- AlIrO4 [I41md, tetragonal]: r2SCAN (remark: the magnetic order is undecided) largest site-resolved magnetic moment 0.30 Bohr magnetons, volume magnetization μ_0M 0.00 T, magnitude of the spin polarization at the Fermi level 0.00 %, FM stabilisation energy against the most favourable competing order -4 meV per magnetic atom
- Sc2TcNi [Fm-3m, cubic], (2 1 0) face, NSP calculation: r2SCAN+rVV10 specific surface energy 2.0 J/m2
- CsBiUO6 [Imma, orthorhombic], (0 1 1) face: r2SCAN (remark: may be polar) specific surface energy 0.8 J/m2
- NiSnSe [P213]: HSE06 with spin-orbit coupling decrease in the HSE06 bandgap on including SOC 0.00 eV
- Gd2W3O12 [Pbcn]: HSE06, on the structure from r2SCAN, of the electrons alone, at long wavelengths birefringence magnitude 0.019, optical refractive index 1.609
- Y3Cu3O8 [Cmc21, orthorhombic]: r2SCAN+U total magnetic moment per atom 0.0 μB per atom
- pyrite-type MgTe2, temperature: 600, bands: hse06, carriers: electrons, doping: 19: strained cells' stresses (r2SCAN+rVV10) longitudinal modulus used as AMSET input 79 GPa
- CrPd [Cmcm, orthorhombic], (0 2 1) face: r2SCAN electron work function 4.3 eV
- perovskite FeTiO3 [Pnma]: r2SCAN+U mass density 4.97 g/cm^3, energy relative to competing phases 63 meV atom⁻¹ [lab value: FeTiO3 (ilmenite, R-3): density 4.7 g/cm³ (from specific gravity)]
- KCuO2 [Pmmm], (100) surface: r2SCAN (remark: may be polar) specific surface energy 1.2 J/m2
- Ti4TaN5 [I4/m, tetragonal], spin-orbit: if heavy: Eliashberg theory (on r2SCAN's linear response, with PBEsol's spin-orbit correction) clean-limit coherence length (r2SCAN, with any SOC correction) 30 nm, relative spread of the superconducting gap over the Fermi surface (r2SCAN, with any SOC correction) 34 %, λ × mean-squared phonon energy from r2SCAN (SOC correction included, if any) 1183 meV²
- CaPb3Te4 [Pm-3m, cubic]: r2SCAN+rVV10 formation energy -0.8 eV per atom
- Cs6Te [Fd-3m, cubic]: r2SCAN total magnetic moment per atom 0.0 μB per atom
- Be2Al3SiC2N3 [R3m, rhombohedral]: r2SCAN+rVV10 mass density 3.07 g/cm^3, atomization energy per atom 5.87 eV per atom
- GaAl3O6 [R3, rhombohedral], temperature: 300, grain: 20, mass of: Ga, mass: 27.0: Boltzmann equation in r2SCAN, with Ga's mass set to 27 Tr(κ_ph)/3 at T = 300 K from the phonon Boltzmann equation at the r2SCAN level, with one atomic species assigned a different mass 26.56 W/(m K), lattice thermal conductivity along the most conductive direction at 300 K (BTE, r2SCAN, atomic mass of one element changed) 27.36 W/(m K), minimum over directions of the lattice thermal conductivity κ_l at 300 K from r2SCAN Boltzmann transport with mass substitution on one element 26.16 W/(m K), ratio of maximum to minimum directional lattice thermal conductivity at 300 K from the Boltzmann transport equation with r2SCAN and an altered atomic mass for one element 1.05, direction-averaged κ_L at 300 K without isotope scattering (r2SCAN phonon BTE, modified atomic mass for one element) 26.64 W/(m K), mean relative phonon linewidth at 300 K (BTE, r2SCAN, one element's mass changed) 0.89 %
- BiMgAlS4 [P4/nnc]: HSE06, on the structure from r2SCAN ε_∞ (HSE06) 6.71
- LiBa3Nb2O5(BO3)2F [Amm2, orthorhombic]: r2SCAN, of the electrons alone, at long wavelengths birefringence magnitude 0.120, optical refractive index 1.939
- NiV2Se6 [C2/m, monoclinic], spin-orbit: if heavy: anisotropic Eliashberg theory in r2SCAN anisotropic Migdal–Eliashberg critical temperature T_c (r²SCAN, SOC-corrected where applicable) 0.8 K
- AgCuIn2S4 [I-4, tetragonal]: r2SCANh formation energy -0.6 eV per atom
- LiLaMg2 [Cmcm, orthorhombic]: isotropic Eliashberg theory in r2SCAN r2SCAN-based critical temperature within the isotropic Migdal–Eliashberg formalism 0.5 K
- BaCdZnAs2 [Pnma]: HSE06+D3 volume per atom 24 Å3/atom
- Pb2MgMoO6 [Fm-3m]: r2SCAN+U volume per atom 13 Å3/atom
- Ge2ON2 [P63/m, hexagonal]: r2SCAN total magnetic moment per atom 0.0 μB per atom
- HfTaWB2 [P42/mnm, tetragonal]: r2SCAN formation energy -0.7 eV per atom
- AlNbO3 [P-6m2, hexagonal]: r2SCAN formation energy -2.9 eV per atom
- Cs2VSe3 [Cmcm, orthorhombic]: HSE06 calculated band gap 1.4 eV
- CoNi [Pmma], (100) surface: r2SCAN specific surface energy 2.3 J/m2
- Nb6InSi [F4132, cubic]: anisotropic Eliashberg theory in PBEsol critical temperature within the anisotropic Migdal–Eliashberg formalism 24.4 K
- Ni2ZnAl [Fm-3m, cubic], gap: HSE06, wavelength: 292, period: 80, width: 24, height: 120: Meep, on r2SCAN ER of the wire-grid polarizer (WGP) at 292 nm 33.6 dB, TM transmittance of the wire-grid polarizer at 292 nm 64 %
- ReO3F [P2/c, monoclinic]: r2SCAN+rVV10 volume per atom 14 Å3/atom
- CuFe4AlS8 [F-43m, cubic], (3 1 1) face: r2SCAN specific surface energy 0.5 J/m2
- Mg2Ni3Ge [R-3m]: PBEsol intrinsic resistivity at 300 K 11 micro-ohm cm